Simulation summary

CHCCHCO/Rh(100) adsorption system by rev-vdW-DF2 -> shortest C–Rh bond length between adsorbate and surface 1.99 Å, C–H bond length in the adsorbate 1.10 Å, d_max(C-C) within the adsorbate 1.50 Å, C–O bond length in the adsorbate 1.23 Å